Calculations on the point defect S(C) (site 2 of 3) in Zr4Ta2C5 (C2/m) (1 in 15) with HSE06 hybrid DFT yield a D(E) averaged from about 0.4 eV below to about 0.4 eV above E_F of 0.240 states/eV per atom.
With TASK, we obtain for chalcopyrite CdSiAs2 a computed widest DOS gap near the Fermi level E_F of 1.772 eV and a computed E_gap (HOMO-LUMO) of 1.772 eV. Experiment gives it a band gap of 1.55 eV (chalcopyrite, at Γ).
With r2SCAN meta-GGA, we obtain for the (110) surface of Nb2MnPd (P4/mmm) (4.1 Å film) a work function φ of 4.3 eV.
Calculations on the (101) surface plane of CoAuSn4 (P4/mmm) (3.7 Å film) with r2SCAN meta-GGA yield a work function φ of 4.4 eV.
Calculations on Sr2ScO3F (P4/nmm) with DFT (PBEsol) yield a lowest zone-center optical phonon frequency (negative if imaginary) of 49.41 cm^-1.
Calculations on CoPtIr2Ge2Si6 (Pm) with PBEsol+DMFT yield a computed bandgap energy of 0.0 eV.
Calculations on a (100)-oriented slab of CaZnGa3 (about 8 Å thick, with Mg for the outermost Ca) with HSE06 hybrid DFT yield a computed bandgap energy of 0.0 eV.
Calculations on the point defect Cd(Al) (next to 10 Al and 3 Co) in Co2Al5 (P63/mmc) (1 in 20) with DFT-LDA (remark: doubtful: it includes the strain energy of another functional's geometry) yield an energy of substitution of 1.2 eV.